InY4N5 (space group P2/m) by r2SCAN meta-GGA -> atomic volume 15 Å³ per atom
Ta4Ti2Sr7O21 (space group P1), no spin by r2SCAN meta-GGA -> atomic volume 13 Å³ per atom
MnMo2WC2 (space group Pc) by r2SCAN meta-GGA -> atomic volume 12 Å³ per atom
BiIn2Sb (space group Cmmm) by r2SCAN+rVV10 -> formation enthalpy 0.0 eV per atom
InGe3N3 (space group P63/m) by r2SCAN meta-GGA -> total magnetic moment per atom 0.0 Bohr magnetons per atom
HfZr3C2 (space group P4332) by r2SCAN meta-GGA -> volumetric mass density 7.66 g/cm³, decomposition energy (negative if stable) 6 meV/atom, cohesive energy 7.19 eV per atom, density of states at the Fermi level 0.28 per eV per atom
MnBaSbSe4 (space group C2) by r2SCAN meta-GGA -> total magnetic moment per atom 0.0 Bohr magnetons per atom
CdAg2O4 (space group I41/a), gap: HSE06, wavelength: 589, thickness: 500 by an independent-particle absorption spectrum (r2SCAN, shifted to HSE06's gap) -> theoretical optical absorption edge minus bandgap 0.03 eV, n(589 nm) 3.22, birefringence Δn at 589 nm 0.395
Fe3H (space group I4/mmm) by r2SCAN meta-GGA -> total magnetic moment per atom 1.9 Bohr magnetons per atom
Mo4Be3ZnN8 (space group R3m) by r2SCAN meta-GGA -> volumetric mass density 6.62 g/cm³, cohesive energy 5.36 eV per atom
Cd5K (space group P6/mmm) by the learned potential PET-MAD, at its own relaxed structure and not DFT's -> MLIP-relaxed volume 25.59 Å³ per atom, MLFF-predicted E_form after MLFF relaxation -0.110 eV per atom, MLIP energy above competing phases (MLIP-relaxed structures) 12 meV/atom
MnFe3Al8 (space group P42/mnm) by DFT (PBEsol) -> volumetric mass density 4.81 g/cm³, decomposition energy (negative if stable) 18 meV/atom, density of states at the Fermi level 0.27 per eV per atom
As2Te3 (arsenic telluride) (space group P21/c) by HSE06 hybrid DFT -> theoretical band gap 1.2 eV; vs expt.: band gap = 1.0 eV
TaNF2 (space group P21) by r2SCAN+rVV10 -> total magnetic moment per atom 0.0 Bohr magnetons per atom
BeO (space group P42/mnm) by r2SCAN meta-GGA -> volumetric mass density 2.92 g/cm³, decomposition energy (negative if stable) 15 meV/atom, cohesive energy 6.28 eV per atom; vs expt.: density = 2.69 g/cm³ (beta, tetragonal); BeO (hexagonal, P63mc): cohesive energy = 6.0403 eV per atom (0 K)
TcRuFeO6 (space group C2) by r2SCAN+U -> formation enthalpy -1.5 eV per atom